DFT results

HSE06 on r2SCAN geometries gives an O atom (bonded to 1 In, 1 Ga and 1 Zn; 3.35 Å from the defect) at an O vacancy holding one H (charge +1; as H on metal; the missing O was bonded to 2 In, 1 Ga and 1 Zn; nearest metals Ga at 1.8 Å, In at 2.2 Å, In at 2.6 Å, Zn at 3.6 Å and Zn at 3.7 Å) in reduced-density amorphous InGaZnO₄ (ρ = 5.53 g cm⁻³) (remark: such values missed their lab check; a learned potential made the glass; includes a lasting rearrangement of the glass) a ¹⁷O quadrupole coupling constant (C_Q) of -5.02 MHz.

r2SCAN meta-GGA predicts that La-doped polar orthorhombic HfO₂ (Pca2₁) with La on 6.25% of cation sites and charge-compensating vacancies on 1.56% of O sites ((111) layer strained biaxially by +1%, random alloy modelled by a single Hf₃₀La₂O₆₃ SQS, no domain walls, long axis as 1 and polarization direction as 3, fluorite taken as the nonpolar reference) (remark: not checked against measurements) has a d33,f (clamped film, out-of-plane) of -2.75 pm/V.

rev-vdW-DF2 predicts that the band of the Si-N stretch of N bonded to two C and Si (mixed with the motion of the slab's own bonds; one mode per cell) at the reacting site after the step Hf(NEtMe)4 → Hf(NEtMe)3* + NEtMe* on bare buckled-dimer Si(100)-p(2×2) surface (simulation cell of 1.2 nm²) (remark: not checked against measurements; the product may have lower forms) has an infrared intensity per cell for polarization perpendicular to the surface of 2.7 km/mol.

r2SCAN meta-GGA predicts that Zr₅NiSb₃ (space group P6₃/mcm) (r2SCAN-relaxed structure) has an areal ballistic conductance for transport normal to the (0001) plane of 0.623 ×10¹⁵ S/m², an areal ballistic conductance for transport normal to the (101̄0) plane of 0.269 ×10¹⁵ S/m², an areal ballistic conductance for transport normal to the (112̄0) plane of 0.270 ×10¹⁵ S/m² and an areal ballistic conductance for transport normal to the (101̄1) plane of 0.528 ×10¹⁵ S/m².

TASK on r2SCAN+rVV10 geometries predicts that 2H-MoS₂ (P63/mmc) containing 2.3×10²¹ cm⁻³ substitutional As_S defects (6.25% of S sites) (layered bulk, neutral dopants in a periodic supercell, undoped r2SCAN+rVV10 lattice parameters, without SOC) (remark: not checked against measurements) has a depth of E_F below the valence-band edge for rigid undoped-host bands with the same hole count of 0.741 eV and a D(E_F) for rigid bands of the pure host at matched hole density of 8.1e+21 per eV per cm³.

rev-vdW-DF2 gives the reaction Ti(N(CH3)2)* → Ti(CH3NCH2)* + H* on Al-terminated γ-TiAl(110) (remark: this method missed its lab check; the barrier may be too low, as DFT didn't follow the whole path) an E_TS − E_IS, with the adsorbed reactant as initial state of 0.54 eV.

r2SCAN+rVV10 gives lone Mn atom on a substrate-free h-BN monolayer having a single vacancy at an B site (at the energy maximum along the penetration reaction coordinate) a distance from the sheet's mid-plane of 0.00 Å, a Bader charge of Mn of 1.51 e, a Hirshfeld-partitioned spin magnetization on Mn of 3.55 Bohr magnetons, a total spin moment M_tot of 4 Bohr magnetons, a minimum Mn–N distance of 1.79 Å and a minimum Mn–B distance of 2.38 Å.

HSE06 ΔSCF on r2SCAN geometries gives an O-site vacancy (VO) in tetragonal strontium titanate (space group I4/mcm) (charge +2, on the O site with 2 Ti at 1.96 Å and 4 Sr at 2.76 Å, atom: Ti with 5 O at 1.78 to 1.94 Å, 2.1 Å from the defect) (remark: such values missed their lab check, which had only other elements) a ΔE_B(Ti 2p) relative to the perfect crystal of -0.32 eV.